First-principles data

HSE06@PBE predicts that a nanosheet of GeS (+1.6% uniaxial strain in its plane, at right angles to a shortest lattice vector, other dimensions held) has an ionisation energy of 4.97 eV. PBE gives In5AlN6 [R3] (-1.2% biaxial strain in the (0001) plane) an energy relative to the unstrained structure of 3.773 meV/atom and a half-trace of the in-plane stress tensor (compression negative) of -3.266 GPa. RPBE predicts that Fe7Co4Pt3 [P4/mmm] has a density of states within about 0.4 eV of the Fermi energy of 0.770 states/eV per atom, a spin polarisation in the vicinity of the Fermi level of -56.56 % and a highest spin magnetic moment among all atomic sites of 3.049 μ_B. PBE gives B2 AlRu [Pm-3m] a density of states within about 0.2 eV of the Fermi energy of 0.812 states/eV per atom and a mean Fermi speed of 5.462 10⁵ m/s. LDA predicts that Li3Fe3PdO8 [R-3m] (+1.6% biaxial strain in the (0001) plane) has a density of states within about 0.4 eV of the Fermi energy of 0.613 states/eV per atom, a spin polarisation in the vicinity of the Fermi level of -9.68 % and a highest spin magnetic moment among all atomic sites of 3.815 μ_B. r²SCAN predicts that Cs2SnI6 double perovskite (+1.5% biaxial strain in the (001) plane) (remark: without LO-TO splitting) has a highest phonon wavenumber at q = 0 (without LO–TO splitting) of 161 cm-1. EAM (force field) gives ordered W0.5Mo0.5 [Pmmm] a mean atomic volume of 15.9 A^3/atom. r²SCAN gives Fe [I-43m] a density of states within about 0.4 eV of the Fermi energy of 0.577 states/eV per atom, a spin polarisation in the vicinity of the Fermi level of -52.99 % and a highest spin magnetic moment among all atomic sites of 3.118 μ_B. Experimentally, Fe (γ (fcc), Fm-3m) has an ordered moment of 0.7 μB (for Fe, approximate, metastable γ-Fe at low temperature).